First-principles data

self-trapped holes (a peroxide at charge +2) in amorphous In-Zn oxide (In:Zn = 1:2), on atoms within a few Å of an O site at the top of the valence band, originally bonded to Zn at 1.91 Å, Zn at 2.00 Å, In at 2.11 Å, Zn at 2.40 Å, Fermi level at the conduction band minimum, against the perfect film
functional: HSE06 (relaxed in HSE06)
remark: a learned potential made the glass; not checked against measurements, and a related check on crystals missed; one site in one model
energy required to form the defect in charge state +2: 2.50 eV
energy required to form the defect in charge state +1: 1.47 eV